DFT results

Formula; Space group; Case; Functional; Remark; Result; experiment
HfZrN; Cmmm, orthorhombic; -; r2SCAN; -; largest N–ligand distance in the first coordination shell 2.269 Å; -
CaGa₂PbO₆; R3̄, rhombohedral; external pressure of 3 GPa; HSE06; -; theoretical lowest direct bandgap 3.935 eV; -
Pt₂NiPdGe₂Si₂; Pm, monoclinic; -; MACE-MPA-0 (machine-learned potential); -; atomic volume 15.2 Å^3/atom; -
Sr2ZnWO6; Fm-3m; at 2 GPa; LDA; -; theoretical lowest direct bandgap 3.095 eV; -
Cd₃B₂Ge₃C₂; P6̄m2, hexagonal; external pressure of 3 GPa; r2SCAN; -; density of states within about 0.2 eV of the Fermi energy 0.310 states/eV per atom; -
La₂ScTiO₆; P4/mmm, tetragonal; external pressure of 1.5 GPa; PBE; -; "unit-cell edge length a 5.662 Å; cell parameter along the c axis 4.009 Å; ρ_calc 6.029 g/cm³; mean NN distance 2.145 Å; d_min(O–first shell) 1.954 Å; largest O–ligand distance in the first coordination shell 2.049 Å"; -
VGa₃; Pm3̄n, cubic; -; r²SCAN+rVV10; not the ground state; "density of states within about 0.2 eV of the Fermi energy 0.541 states/eV per atom; spin polarization P close to the Fermi level 13.68 %; largest atomic spin magnetic moment 2.473 μ_B"; -
cubic perovskite SrMnO₃; -; -; PBEsol; not the ground state; "largest atomic spin magnetic moment 2.598 μ_B; energy difference ΔE with respect to the C2221 phase 40.54 meV per atom"; ordered moment = 2.6 μB (cubic, for Mn, 77 K)